Calculated properties

When C26H31NO4 (P1, #1) is calculated with r2SCAN+rVV10, the electron effective mass is 9.20 electron masses.
When BPS4 (I222) is calculated with r2SCAN+rVV10, the electron effective mass is 1.00 electron masses.
When CsNaGa2Cl8 (R-3) is calculated with r2SCAN+rVV10, the electron effective mass is 0.61 electron masses.
When SrPb3F8 (I4/mmm) is calculated with r2SCAN meta-GGA, the electron effective mass is 1.70 electron masses.
When RbH3 (R3m, #160) is calculated with r2SCAN meta-GGA, the electron effective mass is 1.10 electron masses.
When Ba2Sn (Pnma, #62) is calculated with r2SCAN meta-GGA, the electron effective mass is 0.30 electron masses.
We ran r2SCAN+rVV10 on C7H10ClN3O3S (P-1) and found that its electron effective mass is 13.00 electron masses.
When C6H12N2S2 (P21/c, #14) is calculated with r2SCAN+rVV10, the electron effective mass is 2.40 electron masses.
When CsSb(PO4)2 (P-3, #147) is calculated with r2SCAN meta-GGA, the electron effective mass is 1.20 electron masses.
We ran r2SCAN meta-GGA on SbF3 (P212121) and found that its electron effective mass is 1.80 electron masses.
We ran r2SCAN meta-GGA on CoAuS2 (R-3m, #166) and found that its electron effective mass is 0.54 electron masses.
When C20H24Cl2N8Ru (I4, #79) is calculated with r2SCAN+rVV10, the electron effective mass is 6.00 electron masses.
We ran r2SCAN+rVV10 on Sr2OSe (P4/nmm, #129) and found that its electron effective mass is 0.44 electron masses.
When Cs2InSb (Amm2) is calculated with r2SCAN+rVV10, the electron effective mass is 0.85 electron masses.
When C10H18CdN4O8 (C2/m, #12) is calculated with r2SCAN+rVV10, the electron effective mass is 4.80 electron masses.
When Li2AgCuBr4 (Pmn21) is calculated with r2SCAN+rVV10, the electron effective mass is 0.33 electron masses.
We ran r2SCAN meta-GGA on Pa3NpN7 (Cmcm, #63) and found that its electron effective mass is 3.30 electron masses.
When Cu2BeBr4 (I-42m, #121) is calculated with r2SCAN meta-GGA, the electron effective mass is 0.30 electron masses.
We ran r2SCAN+U on CoMn2V3(PO4)6 (P1, #1) and found that its electron effective mass is 7.70 electron masses.
We ran r2SCAN+rVV10 on Cu3I2Cl (Imm2, #44) and found that its electron effective mass is 0.22 electron masses.
We ran r2SCAN+U on SrFe3(CO3)4 (R3, #146) and found that its electron effective mass is 8.80 electron masses.
When KSrZnF6 (Imma) is calculated with r2SCAN meta-GGA, the electron effective mass is 13.00 electron masses.
We ran r2SCAN+rVV10 on In3AsSe6 (P-1, #2) and found that its electron effective mass is 0.34 electron masses.
We ran r2SCAN meta-GGA on Nd3CuGeS7 (P63) and found that its electron effective mass is 0.82 electron masses.
When Na5AgCl6 (C2/m, #12) is calculated with r2SCAN meta-GGA, the electron effective mass is 0.45 electron masses.
We ran r2SCAN+rVV10 on AlSiSe (R-3m, #166) and found that its electron effective mass is 0.60 electron masses.
When BaTi4O6 (Pmm2, #25) is calculated with r2SCAN+U, the electron effective mass is 1.40 electron masses.
We ran r2SCAN+rVV10 on HgPaCl4 (Imma, #74) and found that its electron effective mass is 6.20 electron masses.
When NaYP4O12 (P21/c) is calculated with r2SCAN meta-GGA, the electron effective mass is 0.59 electron masses.
We ran r2SCAN meta-GGA on K2CaP2O6 (C2/m) and found that its electron effective mass is 0.72 electron masses.
We ran r2SCAN+rVV10 on CsMnCmSe3 (Cmcm, #63) and found that its electron effective mass is 4.30 electron masses.
We ran r2SCAN+rVV10 on Tl2Cu2TiTe4 (C222) and found that its electron effective mass is 0.60 electron masses.